Relaxed structures from a DFT study of an Al vacancy near the interface of pseudomorphic Al0.5Ga0.5N on GaN(0001)

They can include metastable forms and reference structures, such as a clean host or a free molecule. Learned potentials proposed many of the starting structures, and made any amorphous part.

A periodic cell (Al39Ga120N160, charge +4, net moment 1 μB), relaxed in HSE06:
319
Lattice="12.7344 0 0 0 11.0283 0 0 0 25.6158" pbc="T T T"
N 6.552 6.906 0.227
N 0.014 1.836 0.711
N 3.175 1.84 0.657
N 6.381 1.82 0.71
N 9.582 1.821 0.664
N 8.003 4.519 0.689
N 1.604 4.595 0.667
N 4.789 4.551 0.707
N 11.167 4.593 0.72
N 0.033 7.349 0.66
N 3.215 7.359 0.678
N 9.619 7.36 0.746
N 1.61 10.104 0.704
N 4.768 10.111 0.664
N 7.995 10.107 0.711
N 11.156 10.1 0.671
Ga 11.166 0.902 1.349
Ga 4.753 6.382 1.273
Ga 0.006 9.184 1.347
Ga 1.591 0.917 1.362
Ga 4.752 0.968 1.353
Ga 8.012 0.96 1.367
Ga 6.417 3.644 1.393
Ga 9.611 3.632 1.365
Ga 0.016 3.666 1.361
Ga 3.145 3.653 1.37
Ga 8.137 6.33 1.352
Ga 1.579 6.406 1.363
Ga 11.209 6.421 1.377
Ga 3.188 9.215 1.386
Ga 9.598 9.195 1.39
Ga 6.377 9.525 1.44
N 4.819 6.444 3.198
N 1.61 0.917 3.298
N 4.786 0.916 3.288
N 7.976 0.917 3.299
N 11.158 0.914 3.293
N 0.023 3.675 3.299
N 3.199 3.676 3.293
N 6.387 3.67 3.306
N 9.572 3.669 3.3
N 1.618 6.431 3.287
N 7.977 6.428 3.257
N 11.171 6.43 3.308
N 0.016 9.185 3.289
N 3.2 9.189 3.3
N 6.38 9.196 3.283
N 9.571 9.191 3.314
Ga 4.794 4.595 3.935
Ga 3.208 7.348 3.935
Ga 6.394 7.341 3.927
Ga 0.014 1.836 3.954
Ga 3.192 1.837 3.964
Ga 6.381 1.829 3.964
Ga 9.577 1.834 3.965
Ga 1.604 4.593 3.962
Ga 7.985 4.583 3.958
Ga 11.166 4.59 3.961
Ga 0.023 7.356 3.962
Ga 9.581 7.352 3.955
Ga 1.596 10.11 3.957
Ga 4.767 10.119 3.977
Ga 8.002 10.118 3.977
Ga 11.169 10.112 3.962
N 0.013 1.837 5.894
N 3.198 1.84 5.897
N 6.377 1.837 5.896
N 9.561 1.836 5.9
N 1.606 4.596 5.895
N 4.789 4.605 5.871
N 7.972 4.598 5.889
N 11.156 4.593 5.898
N 3.206 7.348 5.871
N 9.562 7.35 5.889
N 0.018 7.352 5.897
N 6.38 7.353 5.861
N 1.606 10.108 5.893
N 4.788 10.11 5.898
N 7.969 10.109 5.899
N 11.157 10.108 5.899
Ga 1.602 0.919 6.549
Ga 11.156 0.919 6.549
Ga 0.013 3.674 6.549
Ga 3.198 3.681 6.542
Ga 6.377 3.68 6.541
Ga 9.564 3.676 6.548
Ga 1.609 6.433 6.543
Ga 4.791 6.435 6.541
Ga 7.971 6.434 6.542
Ga 11.157 6.431 6.547
Ga 0.013 9.19 6.55
Ga 3.192 9.185 6.545
Ga 6.379 9.186 6.545
Ga 9.566 9.188 6.55
Ga 4.786 0.923 6.554
Ga 7.97 0.922 6.554
N 1.599 0.92 8.493
N 4.782 0.919 8.494
N 7.963 0.919 8.496
N 11.149 0.921 8.491
N 0.008 3.678 8.493
N 3.194 3.68 8.486
N 6.371 3.679 8.486
N 9.555 3.678 8.49
N 1.603 6.436 8.486
N 4.784 6.435 8.485
N 7.962 6.436 8.484
N 11.149 6.435 8.491
N 0.008 9.191 8.492
N 3.191 9.188 8.489
N 6.373 9.188 8.486
N 9.556 9.19 8.492
Ga 0.005 1.839 9.134
Ga 3.19 1.842 9.132
Ga 6.371 1.841 9.136
Ga 9.558 1.84 9.132
Ga 1.601 4.598 9.131
Ga 4.781 4.598 9.135
Ga 7.964 4.598 9.131
Ga 11.147 4.596 9.132
Ga 0.009 7.353 9.13
Ga 3.191 7.351 9.136
Ga 6.374 7.353 9.135
Ga 9.555 7.352 9.134
Ga 1.598 10.109 9.135
Ga 4.782 10.108 9.133
Ga 7.962 10.108 9.135
Ga 11.15 10.111 9.131
N 3.187 1.845 11.083
N 6.365 1.842 11.089
N 9.553 1.842 11.082
N 12.732 1.839 11.087
N 1.596 4.6 11.085
N 4.774 4.599 11.09
N 7.959 4.601 11.084
N 11.14 4.596 11.085
N 0.004 7.354 11.082
N 3.184 7.352 11.091
N 6.368 7.355 11.086
N 9.546 7.352 11.088
N 1.592 10.109 11.089
N 4.778 10.11 11.086
N 7.954 10.109 11.089
N 11.144 10.112 11.081
Ga 1.593 0.923 11.709
Ga 4.773 0.92 11.72
Ga 7.961 0.923 11.71
Ga 11.139 0.92 11.721
Ga 0.001 3.68 11.709
Ga 3.183 3.679 11.726
Ga 6.367 3.682 11.717
Ga 9.548 3.678 11.721
Ga 1.59 6.435 11.726
Ga 4.777 6.437 11.722
Ga 7.954 6.435 11.729
Ga 11.143 6.436 11.709
Ga 3.185 9.191 11.717
Ga 6.365 9.189 11.729
Ga 9.552 9.193 11.71
Ga 12.731 9.191 11.72
N 1.616 0.941 13.665
N 4.74 0.905 13.69
N 7.984 0.941 13.668
N 11.106 0.905 13.69
N 0.023 3.698 13.666
N 3.152 3.666 13.702
N 6.388 3.701 13.679
N 9.514 3.664 13.69
N 1.559 6.422 13.702
N 7.918 6.422 13.704
N 4.8 6.454 13.686
N 11.166 6.454 13.665
N 3.208 9.206 13.68
N 6.332 9.171 13.705
N 9.576 9.211 13.666
N 12.696 9.177 13.689
Al 3.176 1.839 14.257
Ga 6.364 1.841 14.269
Al 9.545 1.843 14.26
Ga 12.728 1.843 14.27
Al 1.581 4.597 14.259
Ga 4.772 4.604 14.29
Al 7.955 4.598 14.262
Ga 11.137 4.601 14.272
Ga 3.182 7.354 14.289
Al 6.357 7.353 14.283
Ga 9.549 7.359 14.27
Al 12.722 7.357 14.259
Ga 1.582 10.116 14.268
Al 4.769 10.114 14.26
Ga 7.96 10.115 14.271
Al 11.134 10.114 14.26
N 3.139 1.821 16.161
N 9.511 1.827 16.165
N 0.015 1.86 16.237
N 6.388 1.859 16.239
N 1.543 4.579 16.164
N 7.921 4.58 16.168
N 11.158 4.619 16.243
N 6.315 7.333 16.212
N 12.684 7.34 16.165
N 9.569 7.375 16.239
N 1.603 10.132 16.235
N 4.733 10.101 16.165
N 7.983 10.132 16.24
N 11.098 10.095 16.166
N 4.794 4.625 16.287
N 3.206 7.368 16.284
Al 1.578 0.927 16.779
Ga 4.757 0.926 16.781
Al 7.96 0.929 16.78
Ga 11.123 0.917 16.787
Ga 3.148 3.666 16.772
Al 6.377 3.676 16.78
Ga 9.536 3.675 16.793
Al 12.719 3.68 16.784
Ga 1.55 6.426 16.773
Al 4.767 6.441 16.833
Ga 7.956 6.426 16.781
Al 11.13 6.441 16.789
Al 3.172 9.214 16.77
Ga 6.352 9.21 16.776
Al 9.548 9.195 16.788
Ga 12.71 9.191 16.786
N 1.602 0.946 18.687
N 7.989 0.948 18.688
N 0.013 3.701 18.691
N 6.411 3.687 18.694
N 11.148 6.458 18.702
N 3.192 9.243 18.678
N 9.573 9.205 18.7
N 4.73 0.917 18.757
N 11.096 0.904 18.762
N 3.118 3.649 18.752
N 9.505 3.667 18.773
N 1.513 6.414 18.754
N 7.929 6.415 18.762
N 6.329 9.205 18.754
N 12.684 9.175 18.763
N 4.789 6.459 18.875
Ga 4.768 4.495 19.243
Ga 3.073 7.419 19.237
Al 3.152 1.826 19.303
Ga 6.374 1.828 19.305
Al 9.54 1.844 19.311
Ga 12.719 1.85 19.306
Al 1.556 4.591 19.304
Al 7.952 4.601 19.325
Ga 11.135 4.604 19.313
Al 6.428 7.408 19.258
Ga 9.546 7.36 19.329
Al 12.687 7.358 19.313
Ga 1.562 10.135 19.303
Al 4.753 10.128 19.292
Ga 7.975 10.135 19.299
Al 11.122 10.113 19.314
Al 4.745 6.441 21.124
N 3.13 1.826 21.212
N 9.506 1.83 21.216
N 1.542 4.582 21.214
N 12.664 7.335 21.223
N 6.332 7.371 21.199
N 4.713 10.103 21.197
N 11.087 10.089 21.221
N 0.013 1.864 21.282
N 6.386 1.858 21.289
N 4.792 4.6 21.275
N 7.904 4.601 21.252
N 11.159 4.62 21.292
N 3.168 7.387 21.265
N 9.525 7.36 21.337
N 1.601 10.133 21.283
N 7.985 10.138 21.276
Al 1.571 0.93 21.825
Ga 4.747 0.928 21.82
Al 7.963 0.931 21.83
Ga 11.123 0.917 21.833
Ga 3.147 3.674 21.807
Al 6.364 3.675 21.825
Ga 9.54 3.675 21.833
Al 12.719 3.681 21.84
Ga 1.545 6.428 21.805
Al 11.112 6.433 21.85
Al 3.167 9.211 21.808
Ga 6.341 9.219 21.775
Al 9.539 9.197 21.846
Ga 12.703 9.191 21.831
Ga 7.881 6.442 21.863
N 1.602 0.95 23.732
N 8.017 0.956 23.742
N 0.034 3.708 23.747
N 6.414 3.668 23.743
N 3.203 9.233 23.728
N 6.328 9.502 23.707
N 4.714 0.932 23.804
N 11.111 0.897 23.804
N 3.133 3.662 23.791
N 9.526 3.659 23.806
N 1.525 6.415 23.789
N 11.128 6.449 23.758
N 9.58 9.204 23.76
N 12.689 9.165 23.808
N 7.809 6.419 23.978
Al 3.133 1.814 24.379
Ga 6.391 1.769 24.376
Al 9.576 1.836 24.383
Ga 12.721 1.855 24.378
Al 7.979 4.478 24.436
Al 1.569 4.594 24.396
Ga 11.151 4.595 24.39
Ga 9.583 7.397 24.444
Al 12.665 7.355 24.384
Ga 8.024 10.149 24.383
Al 11.142 10.117 24.39
Ga 1.532 10.163 24.376
Al 4.708 10.166 24.394
Ga 4.788 4.222 24.476
Ga 2.849 7.556 24.464
N 6.593 6.721 24.601

A periodic cell (Al39Ga120N160, charge +3), relaxed in HSE06:
319
Lattice="12.7344 0 0 0 11.0283 0 0 0 25.6158" pbc="T T T"
N 6.544 6.873 0.244
N 0.015 1.839 0.715
N 3.17 1.842 0.664
N 6.381 1.819 0.711
N 9.586 1.823 0.67
N 4.786 4.54 0.711
N 8.009 4.514 0.696
N 1.604 4.598 0.671
N 11.169 4.596 0.725
N 0.035 7.351 0.663
N 3.219 7.358 0.677
N 9.62 7.361 0.748
N 1.608 10.106 0.708
N 4.764 10.122 0.665
N 8 10.113 0.709
N 11.158 10.102 0.674
Ga 11.165 0.903 1.345
Ga 4.753 0.961 1.341
Ga 8.138 6.331 1.348
Ga 4.766 6.38 1.26
Ga 0.007 9.188 1.341
Ga 1.592 0.917 1.359
Ga 8.011 0.951 1.353
Ga 6.418 3.637 1.387
Ga 9.613 3.63 1.364
Ga 0.018 3.668 1.359
Ga 3.146 3.652 1.367
Ga 1.585 6.411 1.357
Ga 11.208 6.426 1.372
Ga 3.197 9.221 1.372
Ga 9.589 9.202 1.377
Ga 6.378 9.516 1.405
N 4.82 6.442 3.194
N 1.61 0.918 3.3
N 4.786 0.918 3.286
N 7.977 0.919 3.296
N 11.159 0.915 3.295
N 0.024 3.676 3.301
N 3.199 3.677 3.295
N 6.388 3.67 3.306
N 9.575 3.669 3.304
N 1.619 6.432 3.286
N 7.979 6.427 3.258
N 11.173 6.43 3.308
N 0.017 9.186 3.289
N 3.201 9.189 3.295
N 6.381 9.193 3.267
N 9.572 9.191 3.311
Ga 0.015 1.836 3.95
Ga 4.795 4.597 3.927
Ga 3.212 7.349 3.924
Ga 6.394 7.345 3.916
Ga 9.581 7.354 3.947
Ga 1.598 10.11 3.949
Ga 3.194 1.837 3.957
Ga 6.382 1.828 3.954
Ga 9.575 1.833 3.959
Ga 1.605 4.594 3.957
Ga 7.985 4.583 3.952
Ga 11.167 4.591 3.956
Ga 0.025 7.357 3.956
Ga 4.772 10.118 3.961
Ga 7.998 10.117 3.96
Ga 11.168 10.111 3.955
N 0.013 1.838 5.894
N 3.198 1.84 5.895
N 6.378 1.838 5.893
N 9.562 1.836 5.898
N 1.606 4.597 5.894
N 4.79 4.605 5.869
N 7.973 4.598 5.888
N 11.157 4.594 5.897
N 3.207 7.349 5.867
N 0.019 7.353 5.895
N 6.381 7.353 5.856
N 9.563 7.35 5.887
N 1.607 10.108 5.891
N 4.79 10.11 5.89
N 7.969 10.108 5.892
N 11.157 10.108 5.896
Ga 1.603 0.919 6.543
Ga 4.787 0.922 6.545
Ga 7.97 0.921 6.546
Ga 11.156 0.919 6.543
Ga 0.014 3.675 6.544
Ga 3.199 3.681 6.536
Ga 6.378 3.68 6.534
Ga 9.565 3.676 6.542
Ga 1.611 6.435 6.537
Ga 4.792 6.436 6.533
Ga 7.971 6.435 6.534
Ga 11.158 6.432 6.541
Ga 0.014 9.191 6.544
Ga 3.195 9.186 6.536
Ga 6.38 9.187 6.536
Ga 9.565 9.189 6.541
N 1.6 0.92 8.49
N 4.782 0.919 8.488
N 7.963 0.92 8.491
N 11.149 0.921 8.488
N 0.009 3.678 8.491
N 3.194 3.68 8.482
N 6.372 3.679 8.482
N 9.556 3.679 8.487
N 1.603 6.436 8.483
N 4.785 6.436 8.48
N 7.963 6.436 8.479
N 11.149 6.436 8.488
N 0.008 9.192 8.488
N 3.191 9.188 8.484
N 6.373 9.188 8.48
N 9.556 9.191 8.488
Ga 0.005 1.839 9.13
Ga 3.191 1.843 9.127
Ga 6.372 1.841 9.13
Ga 9.558 1.841 9.127
Ga 1.602 4.599 9.127
Ga 4.782 4.598 9.13
Ga 7.965 4.599 9.126
Ga 11.148 4.596 9.129
Ga 0.01 7.354 9.126
Ga 3.191 7.352 9.131
Ga 6.374 7.354 9.129
Ga 9.555 7.352 9.128
Ga 1.599 10.11 9.13
Ga 4.783 10.109 9.127
Ga 7.963 10.109 9.129
Ga 11.15 10.112 9.126
N 3.187 1.845 11.079
N 6.365 1.843 11.084
N 9.553 1.843 11.078
N 12.732 1.84 11.084
N 1.597 4.601 11.081
N 4.774 4.6 11.086
N 7.959 4.601 11.08
N 11.14 4.597 11.082
N 0.004 7.355 11.079
N 3.184 7.352 11.086
N 6.368 7.355 11.081
N 9.546 7.352 11.083
N 1.592 10.11 11.085
N 4.778 10.111 11.08
N 7.954 10.11 11.084
N 11.145 10.113 11.077
Ga 1.593 0.924 11.707
Ga 4.773 0.921 11.718
Ga 7.961 0.924 11.708
Ga 11.139 0.92 11.72
Ga 0.001 3.681 11.708
Ga 3.183 3.68 11.725
Ga 6.367 3.683 11.714
Ga 9.548 3.678 11.719
Ga 1.591 6.436 11.725
Ga 4.778 6.438 11.718
Ga 7.955 6.436 11.726
Ga 11.144 6.437 11.708
Ga 3.185 9.192 11.714
Ga 6.365 9.19 11.726
Ga 9.552 9.194 11.707
Ga 12.731 9.192 11.719
N 1.616 0.942 13.662
N 4.74 0.906 13.686
N 7.984 0.942 13.663
N 11.106 0.906 13.687
N 0.024 3.699 13.664
N 3.152 3.667 13.698
N 6.388 3.701 13.675
N 9.514 3.664 13.687
N 1.559 6.423 13.698
N 7.919 6.422 13.698
N 4.8 6.455 13.68
N 11.166 6.455 13.663
N 3.208 9.207 13.674
N 6.332 9.173 13.698
N 9.576 9.212 13.662
N 12.697 9.177 13.686
Al 3.176 1.84 14.258
Ga 6.364 1.842 14.271
Al 9.544 1.844 14.261
Ga 12.729 1.844 14.272
Al 1.581 4.598 14.26
Ga 4.773 4.605 14.292
Al 7.954 4.599 14.264
Ga 11.137 4.602 14.275
Ga 3.183 7.355 14.29
Al 6.357 7.354 14.281
Ga 9.548 7.36 14.272
Al 12.723 7.358 14.261
Ga 1.583 10.116 14.27
Al 4.769 10.115 14.259
Ga 7.96 10.116 14.271
Al 11.134 10.114 14.262
N 3.139 1.822 16.16
N 9.51 1.828 16.164
N 0.015 1.861 16.236
N 6.387 1.86 16.236
N 1.543 4.58 16.163
N 7.92 4.582 16.166
N 11.158 4.62 16.242
N 6.315 7.334 16.201
N 12.683 7.34 16.164
N 9.568 7.375 16.237
N 1.604 10.133 16.234
N 4.732 10.101 16.16
N 7.983 10.133 16.235
N 11.097 10.095 16.164
N 4.794 4.625 16.281
N 3.206 7.369 16.278
Al 1.579 0.928 16.784
Ga 4.757 0.924 16.788
Al 7.958 0.928 16.787
Ga 11.122 0.918 16.793
Ga 3.15 3.668 16.779
Al 6.376 3.677 16.787
Ga 9.534 3.676 16.799
Al 12.72 3.682 16.788
Ga 1.552 6.429 16.779
Al 4.769 6.444 16.838
Ga 7.952 6.429 16.789
Al 11.129 6.443 16.795
Al 3.174 9.215 16.776
Ga 6.352 9.209 16.782
Al 9.546 9.197 16.794
Ga 12.709 9.193 16.792
N 1.603 0.948 18.688
N 7.987 0.947 18.688
N 0.013 3.703 18.692
N 6.409 3.689 18.696
N 11.146 6.46 18.704
N 3.193 9.242 18.679
N 6.328 9.205 18.745
N 9.571 9.205 18.7
N 4.73 0.915 18.756
N 11.095 0.905 18.762
N 3.12 3.651 18.755
N 9.503 3.668 18.773
N 1.515 6.417 18.756
N 7.925 6.418 18.762
N 12.683 9.177 18.764
N 4.789 6.462 18.853
Ga 3.083 7.417 19.248
Al 3.156 1.826 19.312
Ga 6.373 1.827 19.317
Al 9.535 1.843 19.318
Ga 12.719 1.85 19.313
Ga 4.769 4.508 19.255
Al 1.557 4.593 19.311
Al 7.949 4.604 19.334
Ga 11.133 4.606 19.321
Al 6.423 7.415 19.28
Ga 9.54 7.363 19.341
Al 12.687 7.36 19.32
Ga 1.566 10.134 19.311
Al 4.758 10.124 19.311
Ga 7.966 10.131 19.324
Al 11.117 10.113 19.321
N 3.131 1.828 21.215
N 9.505 1.832 21.218
N 1.541 4.584 21.218
Al 4.753 6.449 21.172
N 12.662 7.337 21.227
N 6.33 7.376 21.199
N 4.711 10.102 21.198
N 11.086 10.089 21.224
N 0.012 1.867 21.285
N 6.386 1.857 21.291
N 4.792 4.604 21.281
N 7.903 4.602 21.256
N 11.158 4.623 21.296
N 3.168 7.387 21.271
N 9.52 7.359 21.343
N 1.598 10.135 21.285
N 7.986 10.138 21.277
Al 1.572 0.932 21.831
Ga 4.749 0.915 21.841
Al 7.962 0.922 21.848
Ga 11.119 0.918 21.84
Ga 3.148 3.672 21.816
Al 6.366 3.671 21.834
Ga 9.537 3.674 21.841
Al 12.719 3.683 21.846
Ga 1.544 6.431 21.814
Al 3.173 9.219 21.818
Ga 12.7 9.195 21.841
Ga 7.865 6.449 21.88
Al 11.107 6.437 21.858
Ga 6.337 9.229 21.906
Al 9.529 9.202 21.858
N 1.599 0.957 23.736
N 8.03 0.966 23.748
N 6.417 3.662 23.747
N 3.198 9.247 23.731
N 4.7 0.942 23.814
N 11.115 0.901 23.808
N 0.035 3.713 23.752
N 3.133 3.67 23.797
N 9.533 3.661 23.812
N 1.527 6.421 23.796
N 11.125 6.455 23.765
N 9.575 9.211 23.765
N 12.688 9.172 23.814
N 6.319 9.374 23.77
N 7.803 6.403 23.992
Ga 7.931 10.109 24.345
Ga 6.391 1.748 24.367
Al 3.137 1.812 24.382
Al 9.571 1.831 24.385
Ga 12.72 1.857 24.379
Al 7.979 4.471 24.439
Al 1.572 4.6 24.399
Ga 11.15 4.601 24.393
Ga 9.564 7.407 24.441
Al 12.664 7.363 24.386
Al 4.795 10.129 24.36
Al 11.128 10.118 24.39
Ga 1.544 10.166 24.374
Ga 4.796 4.222 24.476
Ga 2.862 7.569 24.459
N 6.578 6.667 24.621

A periodic cell (Al39Ga120N160, charge +3), relaxed in HSE06:
319
Lattice="12.7344 0 0 0 11.0283 0 0 0 25.6158" pbc="T T T"
N 6.032 7.75 0.242
N 9.562 1.837 0.671
N -0.001 1.857 0.713
N 3.17 1.887 0.662
N 6.371 1.869 0.72
N 1.589 4.623 0.669
N 4.795 4.63 0.682
N 7.969 4.585 0.667
N 11.148 4.615 0.71
N 0.011 7.376 0.664
N 3.146 7.399 0.714
N 9.577 7.383 0.708
N 1.585 10.141 0.714
N 11.144 10.114 0.676
N 4.726 10.201 0.695
N 7.996 10.159 0.748
Ga 11.149 0.918 1.342
Ga 9.594 3.644 1.337
Ga 0 3.689 1.35
Ga 11.193 6.447 1.349
Ga 4.722 6.459 1.266
Ga 12.726 9.21 1.348
Ga 6.362 9.398 1.349
Ga 1.585 0.954 1.359
Ga 4.75 0.999 1.363
Ga 7.986 0.972 1.374
Ga 3.144 3.7 1.357
Ga 6.405 3.693 1.377
Ga 8.25 6.281 1.409
Ga 1.552 6.434 1.367
Ga 9.577 9.213 1.377
Ga 3.167 9.264 1.392
N 4.803 6.473 3.199
N 1.601 0.945 3.299
N 7.962 0.946 3.309
N 11.146 0.935 3.293
N 4.775 0.951 3.3
N 0.009 3.697 3.295
N 3.191 3.707 3.286
N 6.373 3.701 3.299
N 9.555 3.693 3.287
N 7.967 6.45 3.269
N 1.599 6.452 3.296
N 11.153 6.453 3.294
N 0.005 9.208 3.294
N 3.187 9.218 3.309
N 6.367 9.215 3.258
N 9.559 9.211 3.311
Ga 0.002 1.858 3.946
Ga 4.783 4.628 3.927
Ga 11.151 4.612 3.946
Ga 3.192 7.375 3.929
Ga 6.372 7.383 3.918
Ga 7.971 10.134 3.949
Ga 3.184 1.865 3.958
Ga 6.369 1.858 3.958
Ga 9.563 1.855 3.956
Ga 1.592 4.614 3.955
Ga 7.968 4.593 3.963
Ga 0.007 7.377 3.957
Ga 9.578 7.384 3.96
Ga 1.586 10.137 3.955
Ga 4.774 10.142 3.953
Ga 11.154 10.133 3.956
N 0.004 1.854 5.891
N 3.188 1.859 5.896
N 6.369 1.858 5.896
N 9.555 1.854 5.896
N 1.597 4.611 5.892
N 4.781 4.623 5.869
N 7.964 4.613 5.891
N 11.147 4.61 5.89
N 0.006 7.368 5.895
N 3.197 7.365 5.871
N 6.373 7.368 5.858
N 9.555 7.365 5.892
N 1.596 10.126 5.895
N 4.782 10.127 5.888
N 7.96 10.124 5.887
N 11.147 10.124 5.897
Ga 1.594 0.937 6.544
Ga 4.778 0.937 6.544
Ga 7.962 0.935 6.542
Ga 11.148 0.935 6.542
Ga 0.004 3.69 6.541
Ga 3.19 3.697 6.537
Ga 6.367 3.696 6.539
Ga 9.558 3.69 6.543
Ga 1.601 6.449 6.536
Ga 11.15 6.445 6.544
Ga 4.783 6.452 6.535
Ga 7.961 6.45 6.537
Ga 0.005 9.206 6.545
Ga 3.188 9.204 6.535
Ga 6.371 9.204 6.535
Ga 9.554 9.208 6.542
N 1.595 0.929 8.491
N 4.777 0.928 8.488
N 7.959 0.928 8.489
N 11.145 0.93 8.487
N 0.004 3.687 8.489
N 3.19 3.689 8.484
N 6.367 3.689 8.486
N 9.551 3.687 8.487
N 1.598 6.445 8.483
N 4.78 6.445 8.481
N 7.958 6.445 8.481
N 11.145 6.443 8.489
N 0.003 9.2 8.489
N 3.187 9.198 8.484
N 6.368 9.197 8.48
N 9.551 9.2 8.488
Ga 0.001 1.847 9.13
Ga 6.367 1.848 9.129
Ga 9.553 1.847 9.126
Ga 3.187 1.851 9.127
Ga 1.597 4.606 9.127
Ga 4.777 4.607 9.132
Ga 7.96 4.606 9.128
Ga 11.144 4.603 9.13
Ga 0.006 7.362 9.127
Ga 3.187 7.361 9.13
Ga 6.37 7.362 9.13
Ga 9.551 7.361 9.129
Ga 1.595 10.118 9.13
Ga 4.778 10.117 9.127
Ga 7.958 10.117 9.129
Ga 11.146 10.12 9.126
N 3.187 1.846 11.08
N 6.364 1.843 11.085
N 9.552 1.842 11.077
N 12.732 1.84 11.084
N 1.597 4.601 11.081
N 4.773 4.601 11.088
N 7.959 4.601 11.081
N 11.14 4.597 11.082
N 0.005 7.356 11.079
N 3.184 7.354 11.086
N 6.368 7.356 11.082
N 9.546 7.353 11.083
N 1.593 10.111 11.085
N 4.778 10.112 11.081
N 7.954 10.11 11.084
N 11.145 10.114 11.077
Ga 1.594 0.923 11.709
Ga 4.773 0.92 11.719
Ga 7.96 0.923 11.708
Ga 11.14 0.921 11.72
Ga 0.002 3.68 11.708
Ga 3.183 3.679 11.725
Ga 6.367 3.681 11.715
Ga 9.548 3.677 11.719
Ga 1.592 6.436 11.725
Ga 4.777 6.438 11.719
Ga 7.955 6.436 11.726
Ga 11.144 6.437 11.707
Ga 3.186 9.193 11.715
Ga 6.365 9.19 11.726
Ga 9.552 9.195 11.707
Ga 12.732 9.193 11.719
N 1.621 0.935 13.665
N 4.744 0.897 13.688
N 7.987 0.934 13.663
N 11.11 0.899 13.687
N 0.029 3.692 13.662
N 3.156 3.658 13.699
N 6.392 3.692 13.676
N 9.519 3.655 13.686
N 1.565 6.416 13.698
N 4.804 6.449 13.68
N 7.923 6.416 13.698
N 11.171 6.449 13.661
N 3.212 9.201 13.676
N 6.335 9.166 13.699
N 9.58 9.207 13.661
N 12.702 9.172 13.687
Al 3.182 1.831 14.261
Ga 6.368 1.832 14.274
Al 9.548 1.833 14.262
Ga 12.733 1.837 14.272
Al 1.587 4.591 14.26
Ga 4.776 4.598 14.29
Al 7.959 4.59 14.261
Ga 11.142 4.594 14.271
Ga 3.188 7.349 14.292
Al 6.362 7.347 14.282
Ga 9.554 7.354 14.271
Al 12.729 7.351 14.259
Ga 1.589 10.109 14.273
Al 4.773 10.106 14.264
Ga 7.962 10.108 14.273
Al 11.138 10.107 14.262
N 0.023 1.847 16.237
N 3.149 1.807 16.165
N 6.394 1.84 16.241
N 9.514 1.809 16.163
N 1.552 4.567 16.163
N 7.929 4.565 16.16
N 11.167 4.605 16.234
N 6.324 7.322 16.201
N 12.696 7.329 16.16
N 9.579 7.365 16.234
N 1.614 10.119 16.239
N 4.741 10.086 16.167
N 7.986 10.117 16.237
N 11.105 10.083 16.164
N 4.801 4.612 16.279
N 3.217 7.358 16.281
Al 1.587 0.914 16.787
Ga 4.765 0.906 16.797
Al 7.965 0.909 16.794
Ga 11.129 0.905 16.794
Ga 3.158 3.654 16.778
Al 6.383 3.66 16.779
Ga 9.545 3.658 16.792
Al 12.728 3.669 16.788
Ga 1.564 6.416 16.779
Al 4.779 6.428 16.838
Ga 7.965 6.413 16.782
Al 11.142 6.427 16.786
Al 3.184 9.201 16.786
Ga 6.359 9.191 16.788
Al 9.552 9.186 16.794
Ga 12.717 9.179 16.791
N 1.612 0.93 18.692
N 7.993 0.915 18.704
N 0.025 3.685 18.69
N 6.415 3.662 18.682
N 7.947 6.394 18.744
N 11.171 6.437 18.686
N 3.21 9.225 18.696
N 9.573 9.201 18.7
N 4.74 0.885 18.775
N 11.105 0.888 18.763
N 3.13 3.629 18.755
N 9.52 3.638 18.758
N 1.535 6.4 18.754
N 6.336 9.175 18.761
N 12.693 9.161 18.763
N 4.805 6.438 18.852
Ga 4.781 4.483 19.248
Al 3.164 1.806 19.314
Ga 6.384 1.811 19.319
Al 9.544 1.82 19.325
Ga 12.726 1.835 19.315
Al 1.568 4.575 19.31
Al 7.966 4.575 19.314
Ga 11.141 4.587 19.317
Ga 9.569 7.346 19.324
Al 12.704 7.341 19.314
Ga 3.102 7.395 19.254
Al 6.448 7.374 19.279
Ga 1.573 10.117 19.314
Al 4.776 10.096 19.332
Ga 7.967 10.1 19.34
Al 11.126 10.097 19.321
N 3.144 1.803 21.22
N 9.503 1.788 21.226
N 7.92 4.546 21.2
N 1.554 4.567 21.217
Al 4.777 6.414 21.171
N 6.368 7.315 21.197
N 12.697 7.322 21.215
N 11.093 10.076 21.224
N 0.02 1.849 21.287
N 6.394 1.833 21.295
N 4.802 4.573 21.271
N 11.165 4.598 21.288
N 3.198 7.369 21.28
N 9.586 7.361 21.276
N 1.612 10.12 21.288
N 4.749 10.06 21.256
N 7.949 10.082 21.342
Al 1.578 0.918 21.835
Ga 4.765 0.906 21.834
Ga 11.125 0.899 21.847
Ga 9.535 3.649 21.849
Ga 3.159 3.656 21.812
Al 6.39 3.661 21.822
Al 12.725 3.669 21.846
Ga 1.566 6.415 21.817
Al 11.136 6.421 21.848
Al 3.173 9.196 21.831
Ga 12.708 9.175 21.835
Al 7.958 0.89 21.855
Ga 7.974 6.388 21.907
Ga 6.336 9.105 21.878
Al 9.549 9.165 21.858
N 1.607 0.956 23.741
N 0.044 3.702 23.749
N 6.427 3.665 23.736
N 11.206 6.44 23.745
N 3.187 9.252 23.746
N 4.734 0.915 23.812
N 7.987 0.884 23.764
N 11.113 0.879 23.815
N 9.533 3.597 23.814
N 3.146 3.661 23.794
N 8.077 6.304 23.771
N 1.563 6.418 23.796
N 9.581 9.19 23.765
N 12.694 9.165 23.809
N 6.257 9.076 23.99
Ga 9.535 7.31 24.343
Al 3.143 1.818 24.385
Ga 6.406 1.787 24.39
Al 9.56 1.807 24.386
Ga 12.714 1.856 24.378
Al 1.574 4.598 24.395
Al 8.002 4.602 24.36
Ga 11.136 4.592 24.361
Al 12.685 7.355 24.383
Ga 8.021 10.085 24.44
Al 11.132 10.097 24.392
Ga 1.521 10.17 24.384
Al 4.675 10.185 24.439
Ga 4.81 4.231 24.46
Ga 2.881 7.561 24.479
N 5.871 7.881 24.621
